We ran rev-vdW-DF2//r2SCAN+rVV10 on the reaction H(g) → H(surface) on initially clean GaAs(110) after adsorption of 5.9 H atoms per nm² (periodic surface cell, 1.35 nm² in area) (remark: r2SCAN+rVV10 missed its lab check on metals) and found that its integral reaction energy at this coverage, averaged from zero coverage is -2.48 eV. We ran ωB97M-V/SMD//B3LYP-D4 on Si–Si bond breaking by F⁻ attack on Si(SiH3)F2-SiH3 in water (cluster model for Si) (4 additional explicit water molecules, 1 M etchant, associative mechanism) (remark: this method missed its lab check) and found that its ΔG(separated reactants → reactant complex) at 25 °C is 20.2 kJ mol⁻¹, its G_rel of the 1st intermediate (adduct, T = 25 °C, referenced to separated reactants) is -14.6 kJ mol⁻¹, its Gibbs free energy of the second intermediate (bond cleaved, new group on the central atom) relative to the separated reactants at 25 °C is 39.7 kJ mol⁻¹, its free energy of TS3 with respect to the isolated reactants at 25 °C for Si–O bond formation with 2 hydrogen transfers is 46.9 kJ mol⁻¹ and its G_rel of the product complex (25 °C, reference: infinitely separated reactants) is -138.3 kJ mol⁻¹. When gaseous Nb(OH)3 (name: trihydroxoniobium) is calculated with binary-encounter-Bethe (BEB) theory on G0W0 levels//ωB97X-D3(BJ) (remark: not checked against measurements; a ground state's spin is unsure), the maximum total electron ionization cross section σ_max is 12.5 Å² and the E(σ_max) for electron-impact ionization is 78 eV. When an O atom (neighbours In at 2.04 Å (which has 4 O), In at 2.11 Å (6 O), In at 2.20 Å (5 O); 2.5 Å from the defect) at interstitial H (charge -1; as H on metal; nearest metals In at 1.8 Å, In at 1.8 Å, In at 3.2 Å, In at 3.5 Å and In at 3.6 Å) in amorphous InZnO_x (In/Zn = 2/1) is calculated with r2SCAN ΔSCF (remark: not checked against measurements; a learned potential made the glass; usually not the lowest form at this charge; includes a lasting rearrangement of the glass; without the cell's charged background, about 0.2 eV higher per unit of positive charge), the O 1s core-level shift (CLS) from the mean O binding energy in the pristine film is -0.55 eV. We ran r²SCAN on interstitial F in a TiN(001)/m-ZrO2(010)/TiN(001) stack with an excess of 5.5 O per nm² (interface 1, 2.4 Å on the electrode side, density per area 9.2×10¹³ cm⁻²) (remark: one site in one model; the defect moves or rebonds away from this site; another form of the defect shifts it differently; only its sign was checked against measurements) and found that its shift of the metal/oxide barrier for electrons (positive toward higher effective work function) is 0.00 eV. We ran RPBE on r2SCAN geometries on V at an Ni site in a-Ni50Zr50 (averaged over the different sites) (remark: the same calculation in r2SCAN missed its lab check; a learned potential made the glass; only 1 site gave a value; sites were chosen for an easy hop of the host's atom) and found that its difference in vacancy-mediated diffusion activation energy from Ni self-diffusion, taken as barrier difference less vacancy binding energy is 0.06 eV. When the 12 non-hydroxyl O atoms (those within 4 Å of the defect) at interstitial H (charge +1; as a hydroxyl; nearest metals Ga at 2.5 Å, In at 2.6 Å, Ga at 2.7 Å, In at 2.9 Å and Ga at 2.9 Å) in amorphous indium gallium zinc oxide with an atomic ratio of In:Ga:Zn = 2:3:1 is calculated with r²SCAN (remark: not checked against measurements; a learned potential made the glass; without the cell's charged background, about 0.2 eV higher per unit of positive charge), the average initial-state O 1s BE shift vs. the same atoms in the defect-free cell is 0.05 eV. We ran r2SCAN+rVV10//rev-vdW-DF2 on the elementary step Si3H8* → SiH3SiHSiH3* + H* on the Si termination of TaSi2(10-12) at 15.7 nm⁻² F precoverage (slab area 1.53 × 10⁻¹⁴ cm² per cell) (remark: the same calculation in rev-vdW-DF2 missed its lab check on clean surfaces' barriers; the surface itself rearranges; the layer rearranges into a lower form than its reference; an adsorbed state may be short-lived; it may split as it lands; the layer has a lower arrangement that the search missed; counts from the reactant's rearranged layer; the top may be too high, as its layer is in a higher form than the reactant's; the search may have missed a lower arrangement of the layer; may include a further rebuilding of the surface) and found that its barrier height from the adsorbed reactant to the transition state is 1.19 eV. We ran r2SCAN+rVV10 on the band of the antisymmetric deformation of GeH3 bonded to Ge (mixed with the antisymmetric deformation of GeH3 bonded to Si; 2 modes per cell) at the reacting site after the step Ge2H6(g) → GeH3* + GeH3* (at two bonded surface atoms (bare Si and bare Ge)) on H/Si(110) (H-capped everywhere but the reacting site) (computational cell 1.3 nm² in area) (remark: the product may have lower forms) and found that its weight of the assigned motion in the band is 66 %. When the recoil ejection of N from the surface of GaN(0001) with 3/4 ML OH and 1/4 ML H2O on the Ga top layer (N atom 2.95 Å below the topmost atom, with 4 N-Ga bonds to the surface, recoil along the outward surface normal, 1.05 nm² cell, 0 K) is calculated with r2SCAN molecular dynamics (remark: not checked against measurements; from the kinematics of one elastic head-on hit from behind, so not a sputtering threshold), the E_min for He ions to deliver the threshold recoil is 16.8 eV, the E_min for Ne ions to deliver the threshold recoil is 12.0 eV, the E_min for Ar ions to deliver the threshold recoil is 15.1 eV, the E_min for Kr ions to deliver the threshold recoil is 23.7 eV, the E_min for Xe ions to deliver the threshold recoil is 33.4 eV and the threshold electron energy for knock-on ejection is 69.6 keV. We ran r2SCAN-D4//ωB97X-D3(BJ) on the gas-phase dissociative electron attachment e⁻ + InCl2(hfac) → InCl2⁻ + hfac (hfac: hexafluoroacetylacetonato) (remark: not checked against measurements) and found that its thermochemical threshold at 0 K is 0.48 eV. When a shorted capacitor of wurtzite AlN (0001) between TiC(110) electrodes (8 cation planes thick, rock-salt TiC strained to fit the film, single domain) is calculated with spin-polarized r2SCAN+rVV10 on geometries relaxed without spin (remark: the same calculation in r2SCAN+rVV10 missed its lab check; an electrode reconstructed; an interface reacted; includes any change in the interface's bonding), the switching-induced shift of the electron injection barrier (P away from minus toward the electrode) is 0.37 eV. When an In atom (bonded to 6 O at 2.05 to 2.39 Å) in amorphous In-Zn oxide (In:Zn = 5:1) (defect-free, quenched sample 6) is calculated with LAK on r2SCAN geometries (remark: such values missed their lab check, which had only other elements; a learned potential made the glass), the ¹¹⁵In NMR quadrupolar coupling parameter C_Q is -154 MHz. When a free-standing 0.47 nm diameter [110] nanowire of Al3Ti (I4/mmm) (D022 structure, 6 atoms per repeat, as Al4Ti2) is calculated with r²SCAN, the fraction of bulk bonds broken in the ideal cut (bond cutoff 3.24 Å) is 56 % and the ratio of undercoordinated to total atoms Nuc/N_tot for the ideal bulk truncation is 100 %. When the 12 O atoms (those within 4 Å of the defect) at an O vacancy (charge 0; the missing O was bonded to 1 In, 1 Ga and 1 Zn; nearest metals Zn at 1.6 Å, Ga at 1.6 Å, In at 2.2 Å, Ga at 3.2 Å and Ga at 3.7 Å) in amorphous indium gallium zinc oxide with an atomic ratio of In:Ga:Zn = 3:2:1 is calculated with r²SCAN (remark: not checked against measurements; a learned potential made the glass), the average initial-state O 1s BE shift vs. the same atoms in the defect-free cell is -0.02 eV. We ran LAK on r2SCAN geometries on an O atom (bonded to 1 Ga and 2 Zn; 3.61 Å from the defect) at an O vacancy holding two H (charge +2; as one H on metal and a hydroxyl; the missing O was bonded to 4 Zn; nearest metals Zn at 1.8 Å, Zn at 1.9 Å, Zn at 2.1 Å, Zn at 2.4 Å and Zn at 3.4 Å) in amorphous GaZnO_x (Ga/Zn = 1/2) (remark: such values missed their lab check; a learned potential made the glass) and found that its ¹⁷O C_Q is 4.28 MHz. We ran r2SCAN+rVV10 on the reaction B-O + HBr → B-Br + H-O of one molecule with one B-O bond in borophosphosilicate glass (BPSG) with 3 B and 2 P atoms per 14 Si atoms (Si28B6P4O75 cell) (1.38 Å B–O bond, the one site taken for a low TS, attacked B neighbours 3 O, leaving O neighbours 1 B and 1 Si, 127° to the bond, FS) (remark: the glass is a bond-switching model) and found that its distance between the attacked B and the leaving O is 2.69 Å, its d(B–Br) between the attacked atom and the Br from the molecule is 1.95 Å, its distance between the attacking molecule's bromine and the transferring hydrogen is 4.27 Å and its interatomic distance between the departing O and the migrating H is 0.97 Å. We ran r2SCAN+rVV10//rev-vdW-DF2 on the elementary step N2H4* → NH2NH* + H* on EtCp-covered Ir(111) (1.9 EtCp nm⁻²) (slab area 1.61 × 10⁻¹⁴ cm² per cell) (remark: the same calculation in rev-vdW-DF2 missed its lab check on clean surfaces' barriers) and found that its barrier height from the adsorbed reactant to the transition state is 0.75 eV and its activation energy of the reverse reaction from the separately adsorbed products is 0.90 eV. We ran LAK on r2SCAN geometries on monoclinic β-Ga2O3 (C2/m) with 1.67% of the Ga atoms replaced by Lu (6.3×10²⁰ cm⁻³) (ordered array of neutral impurities, 6 nearest-neighbor O, pure host's r2SCAN lattice, spin-orbit coupling neglected) (remark: not checked against measurements) and found that its doped-to-undoped conduction band velocity ratio at the filling level for one electron per dopant, corrected for supercell band folding is 0.99, its unfolded CB spectral weight at EF assuming 1 e⁻ per dopant is 98 %, its lutetium admixture in the conduction band at the level reached if each dopant gave one electron is 0.4 % and its wavefunction weight of the undoped conduction band on the replaced atom, at the nominal Fermi level for one electron per impurity atom is 0.9 %. We ran r2SCAN+rVV10 on polar orthorhombic (Pca21) ZrO2 with La on 3.12% of the cation sites and Cl on 1.56% of the anion sites (stress-free, one quasi-random Zr31LaO63Cl cell, uniform polarization reversal with the polar and spacer layers swapping roles) (remark: not checked against measurements) and found that its ΔE between final and initial polarization states, E_final − E_initial, with dopants kept on their original sites is 32.2 meV per formula unit and its Ps = ΔP/2 along the c axis is 48.5 μC cm⁻². We ran LAK on r2SCAN geometries on a Zn atom (bonded to 4 O; 3.91 Å from the defect) at an O vacancy holding one H (charge -1; as H on metal; the missing O was bonded to 2 Ga and 1 Zn; nearest metals Ga at 1.5 Å, Ga at 1.5 Å, Zn at 2.1 Å, Zn at 3.5 Å and Zn at 3.6 Å) in amorphous indium gallium zinc oxide with an atomic ratio of In:Ga:Zn = 1:4:1 (remark: such values missed their lab check; a learned potential made the glass; metals trap two of the electrons, and in HSE06 such forms are almost never as stable as charge +1; the sign means little, as η is near 1) and found that its ⁶⁷Zn quadrupolar coupling constant C_Q is -13.7 MHz. When one impact of a neutral 50 eV Ar atom on freestanding monolayer h-BN (incident at 30° from the normal, on a line that passes 1.01 Å from N at the top and 0.24 Å from B at the top, slab at 0 K, at the moment of the greatest force on the projectile) is calculated with PBEsol on r2SCAN geometries (remark: not checked against measurements; one trajectory, not a mean), the potential energy relative to the slab at rest and the projectile at infinity is 15.89 eV. When the reaction Rh(C2H4)2(acac)* → Rh(CH3C(O)CHC(CH2)O)(C2H4)2* + H* on Rh(111) precovered with 10.2 Si per nm² (1.57 nm² cell, acac: acetylacetonate) is calculated with optB88-vdW//rev-vdW-DF2 (remark: the same calculation in rev-vdW-DF2 missed its lab check on clean surfaces' barriers; the surface itself rearranges; a bond is so stretched that an adsorbate may be little more than its pieces; an adsorbed state may be short-lived), the barrier height from the adsorbed reactant to the transition state is 1.14 eV. When ZrO2 (P21/c) (baddeleyite structure, axes a < b < c, β = 99°, in tension along [010], other stresses relaxed) is calculated with RPBE, the tensile stress (true) at 1% extension is 2.31 GPa, the tensile stress (true) at 2.5% extension is 5.72 GPa, the tensile stress (true) at 3.8% extension is 8.49 GPa, the tensile stress (true) at 4.4% extension is 9.80 GPa, the tensile stress (true) at 5% extension is 11.1 GPa and the tensile stress (true) at 6.2% extension is 13.1 GPa.